First-principles data

r²SCAN+rVV10 run on clean α-Al2O3(0001) surface, Si atom (bonded to 3 Cl and Si; one of 2 alike) of intact adsorbed Si2Cl6, at a coverage of 0.73/nm² (remark: at best metastable, as a reacted form is lower) finished: minimum Si–Cl bond length = 2.01 Å, maximum bond distance r_max(Si–Cl) = 2.07 Å, d(Si–Si) = 2.37 Å, vertical distance above the highest heavy atom of the adsorbate-free surface = 3.6 Å
r²SCAN+rVV10 run on bare Rh(111), Si atom (bonded to 4 Cl) of intact adsorbed SiCl4, coverage 1.01 per nm² (remark: at best metastable, as a reacted form is lower) finished: minimum Si–Cl bond length = 2.02 Å, maximum bond distance r_max(Si–Cl) = 2.03 Å, vertical distance above the highest heavy atom of the adsorbate-free surface = 3.5 Å